Simulation summary

AgPdSn4(101) surface [P4/mmm], 3.8 Å thick film
functional: r2SCAN+SOC
remark: doubtful: it includes the strain energy of another functional's geometry
surface formation energy: 0.51 J m-2

ZrCo5 [F-43m], neutral Co-on-Zr antisite, 24-atom cell, Co-rich
functional: r2SCAN
formation energy E_f: 1.16 eV

LaZnPO [P4/nmm], (100) surface, 10.0 Å film
functional: BEEF-vdW
remark: doubtful: it includes the strain energy of another functional's geometry
surface formation energy: 0.92 J m-2

Fe2Rh3Au3Al4 [I4/mmm]
functional: r2SCAN
remark: doubtful: it includes the strain energy of another functional's geometry
formation energy per atom: -0.46 eV/atom

Al3GaN2P2(010) surface [Cm], 5.2 Å thick film
functional: HSE06
calculated minimum vertical band gap: 2.378 eV

Rb2TlTb3S6 [C2/m]
functional: PBEsol
cell volume per atom: 26.1 Å³/atom

CrSe8Sn4 [R-3m], neutral selenium vacancy (3-fold site), 26-atom simulation cell
functional: HSE12s
M_tot per cell: 4.306 Bohr magnetons
maximum site-projected spin moment: 3.038 Bohr magnetons

La8P3NS3 [R-3m], As substituting for P, 1 in 6
functional: PET-OMAD-S (machine-learned potential)
substitution energy: 0.04 eV